1. LaCsO2 (R-3m), partner: Al(001): r²SCAN work of adhesion to Al(001) by r2SCAN 0.81 J/m², wetting ratio with Al(001) by r2SCAN 0.38, energy of the interface with Al(001) by r2SCAN 0.65 J/m²